First-principles data

When dissociative ionization of gas-phase GeH<sub>3</sub>(SiH<sub>3</sub>) by electron impact to give GeH<sub>2</sub>(SiH<sub>3</sub>)⁺ + H + 2e⁻ is calculated with ωB97M-V//ωB97X-D3(BJ) (remark: not checked against measurements), the thermodynamic threshold (T = 0 K) is 10.85 eV.
We ran CCSD(T)//ωB97X-D3(BJ) on dissociative ionization of gas-phase BCl(PH<sub>3</sub>) by electron impact to give B(PH<sub>3</sub>)⁺ + Cl + 2e⁻ (remark: not checked against measurements; a ground state's spin is unsure; the neutral has a lower form) and found that its thermodynamic threshold (T = 0 K) is 11.54 eV.